## Y-Mg-Cu compound YMgCu4 (F-43m, no. 216), r2SCAN structure
LAK + Boltzmann transport with a constant mean free path results
remark: the same calculation in r2SCAN missed its lab check
normal Hall coefficient at 295 K (low field, negative for n-type conduction): -0.544 ×10⁻¹⁰ m³/C

## B2 RuZr, r2SCAN structure
PBEsol + Boltzmann transport with a constant mean free path results
remark: the same calculation in r2SCAN missed its lab check
normal Hall coefficient at 295 K (low field, negative for n-type conduction): 1.85 ×10⁻¹⁰ m³/C

## silver copper oxide AgCuO2 (C2/m, no. 12), r2SCAN structure, axes b < c < a
PBEsol + Boltzmann transport with a constant mean free path results
remark: the same calculation in r2SCAN missed its lab check; it has a gap, or nearly one, in some functional, so may be no metal; the lattice has imaginary phonons at 295 K in one or more functionals; so anisotropic that a polycrystal's value can lie far from the mean
ordinary R_H at 295 K (low-field limit, directional average, negative if electron-like): -4.89 ×10⁻¹⁰ m³/C

## hcp Hf (P63/mmc, no. 194), r2SCAN structure
r²SCAN + Boltzmann transport with a constant mean free path results
remark: this method missed its lab check; the bands' parts of the mean Hall coefficient nearly cancel, so unequal scattering could change even its sign
ordinary R_H (B ∥ a, B → 0, 295 K): -2.14 ×10⁻¹⁰ m³/C
low-field ordinary Hall coeff. (295 K, B ∥ c, n-type negative): 0.052 ×10⁻¹⁰ m³/C
ordinary R_H at 295 K (low-field limit, directional average, negative if electron-like): -1.41 ×10⁻¹⁰ m³/C

## 1T-RhTe2 (P-3m1), r2SCAN structure
r²SCAN + Boltzmann transport with a constant relaxation time results
remark: this method missed its lab check on Hall coefficients for a constant mean free path; without dispersion, so weakly bound layers or chains may lie too far apart
ordinary R_H (B ∥ a, B → 0, 295 K): 0.061 ×10⁻¹⁰ m³/C
low-field ordinary Hall coeff. (295 K, B ∥ c, n-type negative): 1.49 ×10⁻¹⁰ m³/C
ordinary R_H at 295 K (low-field limit, directional average, negative if electron-like): 0.538 ×10⁻¹⁰ m³/C

## Sr-Hg-In compound SrHg2In2 (I4/mmm, no. 139), r2SCAN structure
r²SCAN + spin-orbit coupling + Boltzmann transport with a constant mean free path results
remark: the same calculation in r2SCAN missed its lab check; a component's sign depends on the scattering that is assumed
ordinary R_H (B ∥ a, B → 0, 295 K): 2.50 ×10⁻¹⁰ m³/C
low-field ordinary Hall coeff. (295 K, B ∥ c, n-type negative): 0.145 ×10⁻¹⁰ m³/C
ordinary R_H at 295 K (low-field limit, directional average, negative if electron-like): 1.72 ×10⁻¹⁰ m³/C

## Lu-Pb compound Lu5Pb3 (P63/mcm, no. 193), r2SCAN structure
PBEsol + Boltzmann transport with a constant mean free path results
remark: the same calculation in r2SCAN missed its lab check
ordinary R_H (B ∥ a, B → 0, 295 K): -9.46 ×10⁻¹⁰ m³/C
low-field ordinary Hall coeff. (295 K, B ∥ c, n-type negative): -7.68 ×10⁻¹⁰ m³/C
ordinary R_H at 295 K (low-field limit, directional average, negative if electron-like): -8.87 ×10⁻¹⁰ m³/C

## lithium lanthanum germanide Li2La2Ge3 (Cmcm, no. 63), r2SCAN structure, axes a < c < b
r²SCAN + spin-orbit coupling + Boltzmann transport with a constant relaxation time results
remark: the same calculation in r2SCAN missed its lab check on Hall coefficients for a constant mean free path; a component's sign depends on the scattering that is assumed; so anisotropic that a polycrystal's value can lie far from the mean
ordinary R_H (B ∥ a, B → 0, 295 K): 2.43 ×10⁻¹⁰ m³/C
ordinary R_H at 295 K (H ∥ b, low-field limit, negative if electron-like): 30.3 ×10⁻¹⁰ m³/C
low-field ordinary Hall coeff. (295 K, B ∥ c, n-type negative): 60.1 ×10⁻¹⁰ m³/C
ordinary R_H at 295 K (low-field limit, directional average, negative if electron-like): 30.9 ×10⁻¹⁰ m³/C

## Ba2Pd (Pnma), r2SCAN structure, axes b < a < c
LAK + Boltzmann transport with a constant mean free path results
remark: the same calculation in r2SCAN missed its lab check; so anisotropic that a polycrystal's value can lie far from the mean
ordinary R_H (B ∥ a, B → 0, 295 K): 8.49 ×10⁻¹⁰ m³/C
ordinary R_H at 295 K (H ∥ b, low-field limit, negative if electron-like): 7.77 ×10⁻¹⁰ m³/C
low-field ordinary Hall coeff. (295 K, B ∥ c, n-type negative): 2.64 ×10⁻¹⁰ m³/C
ordinary R_H at 295 K (low-field limit, directional average, negative if electron-like): 6.30 ×10⁻¹⁰ m³/C

## strontium nickel boride SrNi12B6 (R-3m, no. 166), r2SCAN structure
r²SCAN + Boltzmann transport with a constant relaxation time results
remark: this method missed its lab check on Hall coefficients for a constant mean free path
ordinary R_H (B ∥ a, B → 0, 295 K): -1.34 ×10⁻¹⁰ m³/C
low-field ordinary Hall coeff. (295 K, B ∥ c, n-type negative): -0.820 ×10⁻¹⁰ m³/C
ordinary R_H at 295 K (low-field limit, directional average, negative if electron-like): -1.17 ×10⁻¹⁰ m³/C

## potassium-intercalated graphite (KC8), r2SCAN structure, axes a < b < c
LAK + Boltzmann transport with a constant relaxation time results
remark: the same calculation in r2SCAN missed its lab check on Hall coefficients for a constant mean free path; a component's sign depends on the scattering that is assumed; so anisotropic that a polycrystal's value can lie far from the mean
ordinary R_H (B ∥ a, B → 0, 295 K): -5.22 ×10⁻¹⁰ m³/C
ordinary R_H at 295 K (H ∥ b, low-field limit, negative if electron-like): 3.47 ×10⁻¹⁰ m³/C
low-field ordinary Hall coeff. (295 K, B ∥ c, n-type negative): 2.21 ×10⁻¹⁰ m³/C
ordinary R_H at 295 K (low-field limit, directional average, negative if electron-like): 0.152 ×10⁻¹⁰ m³/C

## scandium nickel carbide ScNiC2 (P4/nmm, no. 129), r2SCAN structure
r²SCAN + Boltzmann transport with a constant mean free path results
remark: this method missed its lab check; the mean Hall coefficient's sign depends on the scattering that is assumed
ordinary R_H (B ∥ a, B → 0, 295 K): -0.015 ×10⁻¹⁰ m³/C
low-field ordinary Hall coeff. (295 K, B ∥ c, n-type negative): 0.487 ×10⁻¹⁰ m³/C
ordinary R_H at 295 K (low-field limit, directional average, negative if electron-like): 0.153 ×10⁻¹⁰ m³/C

## magnesium iridium gallium boride Mg2Ir5GaB2 (P4/mbm, no. 127), r2SCAN structure
r²SCAN + Boltzmann transport with a constant relaxation time results
remark: this method missed its lab check on Hall coefficients for a constant mean free path
ordinary R_H (B ∥ a, B → 0, 295 K): 2.68 ×10⁻¹⁰ m³/C
low-field ordinary Hall coeff. (295 K, B ∥ c, n-type negative): 3.93 ×10⁻¹⁰ m³/C
ordinary R_H at 295 K (low-field limit, directional average, negative if electron-like): 3.10 ×10⁻¹⁰ m³/C

## Y-Pt-Ga compound Y4PtGa12 (Im-3m, no. 229), r2SCAN structure
HSE06 + Boltzmann transport with a constant mean free path results
remark: the same calculation in r2SCAN missed its lab check
normal Hall coefficient at 295 K (low field, negative for n-type conduction): 2.88 ×10⁻¹⁰ m³/C

## Li-La-Bi compound LiLaBi2 (P4/nmm, no. 129), r2SCAN structure
PBEsol + Boltzmann transport with a constant relaxation time results
remark: the same calculation in r2SCAN missed its lab check on Hall coefficients for a constant mean free path; without dispersion, so weakly bound layers or chains may lie too far apart; so anisotropic that a polycrystal's value can lie far from the mean
ordinary R_H (B ∥ a, B → 0, 295 K): -23.0 ×10⁻¹⁰ m³/C
low-field ordinary Hall coeff. (295 K, B ∥ c, n-type negative): 0.370 ×10⁻¹⁰ m³/C
ordinary R_H at 295 K (low-field limit, directional average, negative if electron-like): -15.2 ×10⁻¹⁰ m³/C

## strontium gold silicide SrAuSi3 (I4mm, no. 107), r2SCAN structure
PBEsol + Boltzmann transport with a constant mean free path results
remark: the same calculation in r2SCAN missed its lab check; so anisotropic that a polycrystal's value can lie far from the mean
ordinary R_H (B ∥ a, B → 0, 295 K): 6.84 ×10⁻¹⁰ m³/C
low-field ordinary Hall coeff. (295 K, B ∥ c, n-type negative): 6.66 ×10⁻¹⁰ m³/C
ordinary R_H at 295 K (low-field limit, directional average, negative if electron-like): 6.78 ×10⁻¹⁰ m³/C

## potassium phosphide K4P3 (Cmcm, no. 63), r2SCAN structure, axes a < b < c
PBEsol + Boltzmann transport with a constant mean free path results
remark: the same calculation in r2SCAN missed its lab check; without dispersion, so weakly bound layers or chains may lie too far apart; a component's sign depends on the scattering that is assumed; so anisotropic that a polycrystal's value can lie far from the mean; numerically unsure, as it hardly conducts in one direction
ordinary R_H (B ∥ a, B → 0, 295 K): 116 ×10⁻¹⁰ m³/C
ordinary R_H at 295 K (H ∥ b, low-field limit, negative if electron-like): -1.46 ×10⁻¹⁰ m³/C
low-field ordinary Hall coeff. (295 K, B ∥ c, n-type negative): -5.15 ×10⁻¹⁰ m³/C
ordinary R_H at 295 K (low-field limit, directional average, negative if electron-like): 36.6 ×10⁻¹⁰ m³/C

## Mg-Ru-Sn compound MgRuSn4 (I4/mcm, no. 140), r2SCAN structure
r²SCAN + Boltzmann transport with a constant mean free path results
remark: this method missed its lab check; the mean Hall coefficient's sign depends on the scattering that is assumed; so anisotropic that a polycrystal's value can lie far from the mean
ordinary R_H (B ∥ a, B → 0, 295 K): -15.2 ×10⁻¹⁰ m³/C
low-field ordinary Hall coeff. (295 K, B ∥ c, n-type negative): -25.6 ×10⁻¹⁰ m³/C
ordinary R_H at 295 K (low-field limit, directional average, negative if electron-like): -18.6 ×10⁻¹⁰ m³/C

## Zr-Al compound Zr5Al4 (P63/mcm, no. 193), r2SCAN structure
HSE06 + Boltzmann transport with a constant relaxation time results
remark: the same calculation in r2SCAN missed its lab check on Hall coefficients for a constant mean free path; so anisotropic that a polycrystal's value can lie far from the mean
ordinary R_H (B ∥ a, B → 0, 295 K): -2.28 ×10⁻¹⁰ m³/C
low-field ordinary Hall coeff. (295 K, B ∥ c, n-type negative): 11.8 ×10⁻¹⁰ m³/C
ordinary R_H at 295 K (low-field limit, directional average, negative if electron-like): 2.40 ×10⁻¹⁰ m³/C

## barium platinum arsenide BaPtAs2 (Cmcm, no. 63), r2SCAN structure, axes c < a < b
LAK + Boltzmann transport with a constant mean free path results
remark: the same calculation in r2SCAN missed its lab check; so anisotropic that a polycrystal's value can lie far from the mean
ordinary R_H (B ∥ a, B → 0, 295 K): -6.97 ×10⁻¹⁰ m³/C
ordinary R_H at 295 K (H ∥ b, low-field limit, negative if electron-like): 2.08 ×10⁻¹⁰ m³/C
low-field ordinary Hall coeff. (295 K, B ∥ c, n-type negative): 13.3 ×10⁻¹⁰ m³/C
ordinary R_H at 295 K (low-field limit, directional average, negative if electron-like): 2.81 ×10⁻¹⁰ m³/C

## L11 CuPt (R-3m, no. 166), r2SCAN structure
HSE06 + Boltzmann transport with a constant mean free path results
remark: the same calculation in r2SCAN missed its lab check; the mean Hall coefficient's sign depends on the scattering that is assumed; so anisotropic that a polycrystal's value can lie far from the mean
ordinary R_H (B ∥ a, B → 0, 295 K): -0.497 ×10⁻¹⁰ m³/C
low-field ordinary Hall coeff. (295 K, B ∥ c, n-type negative): 0.695 ×10⁻¹⁰ m³/C
ordinary R_H at 295 K (low-field limit, directional average, negative if electron-like): -0.100 ×10⁻¹⁰ m³/C

## Sr2Bi3 (Pnna), r2SCAN structure, axes c < b < a
PBEsol + Boltzmann transport with a constant relaxation time results
remark: the same calculation in r2SCAN missed its lab check on Hall coefficients for a constant mean free path; without dispersion, so weakly bound layers or chains may lie too far apart; so anisotropic that a polycrystal's value can lie far from the mean
ordinary R_H (B ∥ a, B → 0, 295 K): 3.47 ×10⁻¹⁰ m³/C
ordinary R_H at 295 K (H ∥ b, low-field limit, negative if electron-like): -15.4 ×10⁻¹⁰ m³/C
low-field ordinary Hall coeff. (295 K, B ∥ c, n-type negative): -13.6 ×10⁻¹⁰ m³/C
ordinary R_H at 295 K (low-field limit, directional average, negative if electron-like): -8.50 ×10⁻¹⁰ m³/C

## Pb2P3O10 (Cm, no. 8), r2SCAN structure, axes c < a < b
r²SCAN + spin-orbit coupling + Boltzmann transport with a constant relaxation time results
remark: the same calculation in r2SCAN missed its lab check on Hall coefficients for a constant mean free path; a component's sign depends on the scattering that is assumed; so anisotropic that a polycrystal's value can lie far from the mean
ordinary R_H at 295 K (low-field limit, directional average, negative if electron-like): 3.80 ×10⁻¹⁰ m³/C

## beta-brass (ZnCu) (Pm-3m, no. 221), r2SCAN structure
r²SCAN + Boltzmann transport with a constant relaxation time results
remark: this method missed its lab check on Hall coefficients for a constant mean free path
normal Hall coefficient at 295 K (low field, negative for n-type conduction): 0.126 ×10⁻¹⁰ m³/C